| formula | symmetry | system | theory | remark | result |
|---|---|---|---|---|---|
| MoPtNi4 | F-43m | point defect Va_Pt[0], supercell size: 24 atoms | DFT-r2SCAN | - | DOS within ~0.4 eV of E_F 0.989 states/eV per atom |
| La5P4Sb | C2/m | neutral P vacancy (site 1 of 2), 30-atom cell | HSE12s | - | DOS within ~0.4 eV of E_F 0.252 states/eV per atom |
| alpha-Nb2C | Pnma | point defect Sc_Nb (site 2 of 2), substitution level 1/16 | DFT-r2SCAN | - | DOS within ~0.4 eV of E_F 0.501 states/eV per atom |
| Ca4AuBi3 | P4/mmm | - | HISS | - | DOS within ~0.4 eV of E_F 0.189 states/eV per atom |
| MgLa2Y | P4mm | point defect Ta_Y, substitution level 1/8 | DFT (LDA) | doubtful: the cells may differ in a second way, such as a distortion that only some of them made, so their differences needn't come from the stated change | DOS within ~0.4 eV of E_F 1.274 states/eV per atom |
| CoTeS2 | R-3m | - | MS-PBEl | - | DOS within ~0.4 eV of E_F 0.385 states/eV per atom |
| Y3Rh8Ga | Cm | - | SG4 | - | DOS within ~0.4 eV of E_F 0.935 states/eV per atom |
| CaLa2Zn3 | P4/mmm | - | DFT-HSE06 | - | DOS within ~0.4 eV of E_F 0.640 states/eV per atom |
| Yb2Pd2In | P4/mbm | point defect Cd_In, substitution level 1/6 | HSEsol | doubtful | DOS within ~0.4 eV of E_F 0.378 states/eV per atom |
| SrLaAgZn | Pm | - | BEEF-vdW | - | DOS within ~0.4 eV of E_F 1.044 states/eV per atom; Sr2AgZn–La2AgZn mixing energy (Amm2 endmembers as reference) 23.67 meV atom⁻¹ |
| HfTi2N3 | P4/nmm | - | r2SCAN+rVV10 | - | DOS within ~0.4 eV of E_F 0.380 states/eV per atom |
| Pt7Cu | Fm-3m | - | AM05 | - | DOS within ~0.4 eV of E_F 1.210 states/eV per atom |
| Sc10In3Te3 | P-62m | point defect Al_In, substitution level 1/6 | DFT-PBEsol | - | DOS within ~0.4 eV of E_F 0.857 states/eV per atom |
| Hf2GaBi3 | P-4m2 | - | DFT-r2SCAN | - | DOS within ~0.4 eV of E_F 0.413 states/eV per atom |
| ZrTi2NiSi4 | Pm | point defect Va_Zr[0], supercell size: 32 atoms | HISS+SOC | - | DOS within ~0.4 eV of E_F 0.384 states/eV per atom |
| Ti7CN6 | C2/m | neutral Ti vacancy (site 3 of 4), 42-atom cell | HSEsol | - | DOS within ~0.4 eV of E_F 0.246 states/eV per atom |